Simulation summary

Crystal	Symmetry	System	Functional	net spin magnetization summed over all As sites [electrons]	net spin magnetization summed over all Fe sites [electrons]	net spin magnetization summed over all Ga sites [electrons]
zinc-blende GaAs	F-43m	interstitial Fe, charge +2, spin 2, about C3v symmetry	r2SCAN on HSE06 geometries	0.65	3.20	0.15